First-principles data

We ran r2SCAN on ordered In3Te0.5Se1.5S2 (space group P1, triclinic) and found that its mean distance from Te to its 4 nearest neighbours is 2.922 Å. We ran r2SCAN on ordered AgTlS1.5Te0.25Se0.25 (space group P1, triclinic) and found that its mean distance from Te to its 4 nearest neighbours is 2.806 Å.